crystal & case & functional & remark & thermochemical threshold energy at 0 K [eV] \\
\hline
VCl⁺ formation from gas-phase VOCl (e⁻ + VOCl → VCl⁺ + O + 2e⁻) & - & r²SCAN-D4//ωB97X-D3(BJ) & not checked against measurements & 14.03 \\
gas-phase dissociative electron attachment e⁻ + RuMeCl3 → RuCl3 + CH3⁻ & - & r²SCAN-D4//ωB97X-D3(BJ) & not checked against measurements; a ground state's spin is unsure & 2.06 \\
Rh(CO)$_{2}$⁻ formation through loss of neutral NO in DEA to gaseous Rh(CO)$_{2}$(NO) & - & PBE0-D3(BJ)//ωB97X-D3(BJ) & not checked against measurements & -0.14 \\
gas-phase ion-pair formation e⁻ + GaHMeCl → GaMeCl⁺ + H⁻ + e⁻ & - & ωB97M-V//ωB97X-D3(BJ) & not checked against measurements & 9.50 \\
gas-phase ion-pair formation e⁻ + Et2S2 → CH3CHSSCH2CH3⁺ + H⁻ + e⁻ & parent molecule: diethyl disulfide & r²SCAN-D4//ωB97X-D3(BJ) & not checked against measurements & 9.51 \\
gas-phase dissociative ionization e⁻ + InMe2(PH3) → InMe(PH3)⁺ + CH3 + 2 e⁻ & - & r²SCAN-D4//ωB97X-D3(BJ) & not checked against measurements & 7.83 \\
dissociative electron attachment to gas-phase ZnF(OH) yielding F⁻ and Zn(OH) & - & CCSD(T)//ωB97X-D3(BJ) & not checked against measurements & 2.03 \\
gas-phase ion-pair formation e⁻ + AlH(NMe2) → AlH⁺ + NMe2⁻ + e⁻ & - & CCSD(T)//ωB97X-D3(BJ) & not checked against measurements & 10.29 \\
dissociative electron attachment to gas-phase H$_{2}$NCH$_{2}$CH$_{2}$NH$_{2}$ yielding H⁻ and NH$_{2}$CH$_{2}$CH$_{2}$NH & parent molecule: ethylenediamine & r²SCAN-D4//ωB97X-D3(BJ) & not checked against measurements & 3.29 \\
gas-phase dissociative ionization e⁻ + BCl2(Me-amd) → BCl(Me-amd) + Cl⁺ + 2 e⁻ & Me-amd: N,N'-dimethylacetamidinato & B2GP-PLYP-D3(BJ)//ωB97X-D3(BJ) & not checked against measurements & 17.31 \\
dissociative electron attachment to gas-phase SiHFI yielding F⁻ and SiHI & - & r²SCAN-D4//ωB97X-D3(BJ) & not checked against measurements & 2.01 \\
gas-phase dissociative ionization e⁻ + GaHEt → GaEt + H⁺ + 2 e⁻ & - & CCSD(T)//ωB97X-D3(BJ) & not checked against measurements & 15.22 \\
gas-phase dissociative electron attachment e⁻ + B(vinyl)2 → B(vinyl) + C2H3⁻ & - & ωB97M-V//ωB97X-D3(BJ) & not checked against measurements & 3.33 \\
gas-phase EI fragmentation TeO$_{2}$(OH)$_{2}$ + e⁻ → [TeO$_{2}$(OH)]⁺ (rearrangement ion) + OH + 2e⁻ & - & PBE0-D3(BJ)//ωB97X-D3(BJ) & not checked against measurements & 11.95 \\
gas-phase ion-pair formation e⁻ + BMe(NEt2) → BMe⁺ + NEt2⁻ + e⁻ & - & ωB97M-V//ωB97X-D3(BJ) & not checked against measurements & 12.10 \\
gas-phase dissociative electron attachment e⁻ + MgCp(NCO) → MgCp + NCO⁻ & - & B2GP-PLYP-D3(BJ)//ωB97X-D3(BJ) & not checked against measurements & 1.38 \\